Calculated properties

[r2SCAN molecular dynamics] fluorinated monoclinic HfO2(-111) surface with 18.3 F atoms per nm², one impact of a neutral 15 eV Ar atom, incident along the normal, aimed at a point 0.1 Å from the highest Hf atom, on a line that passes 0.54 Å from F 1.8 Å above the top and 0.10 Å from Hf at the top, slab at 0 K (remark: the total energy wasn't well conserved; one trajectory, not a mean): final E_k(remaining atoms) at t = 324 fs = 4.06 eV, net potential energy gained by the end of the 324 fs simulation = 5.30 eV, time-integrated power lost through damping to the surrounding solid at the end of the 324 fs trajectory = 4.02 eV
[r2SCAN molecular dynamics] pristine W(100), one impact of a neutral 25 eV He atom, incident along the normal, on a line that passes 0.77 Å from W at the top and 1.23 Å from W 1.5 Å below the top, slab at 0 K (remark: one trajectory, not a mean): final E_k(remaining atoms) at t = 110 fs = 0.89 eV, net potential energy gained by the end of the 110 fs simulation = 2.35 eV, time-integrated power lost through damping to the surrounding solid at the end of the 110 fs trajectory = 0.27 eV
[r2SCAN molecular dynamics] bare Si(100) p(2x2) slab with tilted dimers, one impact of a neutral 5 eV F atom, incident along the normal, on a line that passes 1.79 Å from Si at the top and 0.84 Å from Si 1.4 Å below the top, slab at 0 K (remark: the total energy wasn't well conserved; one trajectory, not a mean): final E_k(remaining atoms) at t = 243 fs = 2.60 eV, net potential energy gained by the end of the 243 fs simulation = 1.92 eV, time-integrated power lost through damping to the surrounding solid at the end of the 243 fs trajectory = 0.58 eV
[r2SCAN molecular dynamics] rearranged form of amorphous SiO2 with F, one impact of a neutral 25 eV Ar atom, incident along the normal, aimed at a point 0.1 Å from the middle of the widest gap between the top atoms, on a line that passes 1.84 Å from F 0.5 Å below the top and 1.56 Å from O 1.2 Å below the top, slab at 0 K (remark: the total energy wasn't well conserved; one trajectory, not a mean; a learned potential made the glass): final E_k(remaining atoms) at t = 554 fs = 4.15 eV, net potential energy gained by the end of the 554 fs simulation = 8.38 eV, time-integrated power lost through damping to the surrounding solid at the end of the 554 fs trajectory = 13.15 eV
[r2SCAN molecular dynamics] pristine Pt(111), one impact of a neutral 6.8 eV Xe atom, incident at 45° from the normal, on a line that passes 1.30 Å from Pt at the top and 0.93 Å from Pt at the top, slab at 0 K (remark: one trajectory, not a mean): final E_k(remaining atoms) at t = 428 fs = 1.02 eV, net potential energy gained by the end of the 428 fs simulation = 1.27 eV, time-integrated power lost through damping to the surrounding solid at the end of the 428 fs trajectory = 0.91 eV
[r2SCAN molecular dynamics] pristine Ru(0001), one impact of a neutral 25 eV Ar atom, incident along the normal, aimed at a point 0.1 Å from the highest Ru atom, on a line that passes 0.10 Å from Ru at the top and 1.48 Å from Ru 2.0 Å below the top, slab at 0 K (remark: one trajectory, not a mean): final E_k(remaining atoms) at t = 145 fs = 4.90 eV, net potential energy gained by the end of the 145 fs simulation = 12.42 eV, time-integrated power lost through damping to the surrounding solid at the end of the 145 fs trajectory = 0.82 eV
[r2SCAN molecular dynamics] bare Cu(111), one impact of a neutral 15 eV Ar atom, incident along the normal, aimed at a point 0.1 Å from the highest Cu atom, on a line that passes 0.10 Å from Cu at the top and 1.36 Å from Cu 2.1 Å below the top, slab at 0 K (remark: one trajectory, not a mean): final E_k(remaining atoms) at t = 193 fs = 5.34 eV, net potential energy gained by the end of the 193 fs simulation = 4.51 eV, time-integrated power lost through damping to the surrounding solid at the end of the 193 fs trajectory = 2.50 eV
[r2SCAN molecular dynamics] monolayer of MoS2, one impact of a neutral 25 eV Xe atom, incident along the normal, on a line that passes 1.44 Å from S at the top and 1.89 Å from S at the top, slab at 0 K (remark: one trajectory, not a mean): final E_k(remaining atoms) at t = 325 fs = 7.62 eV, net potential energy gained by the end of the 325 fs simulation = 8.33 eV, time-integrated power lost through damping to the surrounding solid at the end of the 325 fs trajectory = 1.54 eV